crystal  space group  system  method  remark  energy of formation [eV]
AgAlSiTe4  I-4, No. 82  neutral Te self-interstitial (Te_i), 35-atom cell, from the pure elements  optB88-vdW  doubtful: it includes the strain energy of another functional's geometry  2.41